{"formula": "CdPb3Sn2S6", "sg": "Pm", "xc": "PET-MAD-S 1.6 (machine-learned potential)", "formation energy [eV per atom]": -0.61}
{"formula": "CaAg2In", "sg": "Fm-3m", "xc": "DFT-PBEsol", "density of states within about 0.2 eV of the Fermi level [states/eV per atom]": 0.427, "Drude plasma energy (mean over directions) [eV]": 6.327, "resistivity times mean free path, ρλ (mean over directions) [10⁻¹⁶ Ω m²]": 11.22}
{"formula": "Cd3Hg2SSe4", "sg": "R3m", "xc": "DFT (r2SCAN)", "formation energy [eV per atom]": -0.56}
{"formula": "MgTa2Ti", "sg": "P4/mmm", "xc": "DFT (r2SCAN)", "density [g/cm³]": 9.822, "mean distance to the nearest neighbour [Å]": 2.796, "lattice constant a [Å]": 2.796, "lattice constant c [Å]": 9.390, "mean distance from the Ta site to its 12 nearest neighbours [Å]": 2.978}
{"formula": "Mo4AlGeC2", "sg": "P-6m2", "xc": "DFT (r2SCAN)", "formation energy [eV per atom]": -0.14}
{"formula": "BaSrCdMoO6", "sg": "F-43m", "case": "on the lattice of BaSrZnMoO6", "xc": "hybrid DFT (HSE06)", "remark": "without LO-TO splitting", "highest zone-center phonon frequency [cm⁻¹]": 951}
{"formula": "B8 BaO", "case": "-1% biaxial strain in the (10-10) plane", "xc": "DFT (r2SCAN)", "calculated band gap [eV]": 2.88, "observed": "unstrained BaO (Fm-3m): band gap 4.2 eV (single crystal)"}
{"formula": "HgPb2Sn2Te5", "sg": "Imm2", "xc": "DFT-PBEsol", "volume [Å³ per atom]": 31.1}
{"formula": "Mg2SiGeO6", "sg": "C2/m", "xc": "MACE-MPA-0+D3(BJ) (machine-learned potential)", "volume [Å³ per atom]": 8.7}
{"formula": "LiLaS2", "sg": "R-3m", "xc": "DFT-PBEsol", "hole mass (harmonic mean over directions) [m_e]": 1.059, "shear modulus (Hill average) [GPa]": 22.91, "Young's modulus (Hill average) [GPa]": 58.88, "elastic constant C11 [GPa]": 96.37, "elastic constant C12 [GPa]": 36.30}
{"formula": "InGa6As5Sb2", "sg": "Imm2", "case": "+2% biaxial strain in the (001) plane", "xc": "hybrid DFT (HSE06)", "calculated smallest direct gap [eV]": 0.462}
{"formula": "Sr3SSe2", "sg": "P-3m1", "xc": "DFT (LDA)", "elastic Debye temperature [K]": 294.8}